Crystal & Space group & Theory & Result \\
\hline
K3PaSe8 & I-42m & r²SCAN+rVV10 shifted to the HSE06 gap & long-wavelength index of refraction 2.41; electronic part of the relative permittivity (εel) 5.80; n(589 nm) 2.79; long-wavelength birefringence 0.442; Δn at 589 nm 0.504; direct absorption onset at α = 1 μm⁻¹ 2.22 eV \\
C₅H₃N₃O₂ & No. 14 & r²SCAN+rVV10 & average C Bader charge 1.03 e; average H Bader charge 0.43 e; average O Bader charge -1.24 e; average N Bader charge -1.32 e \\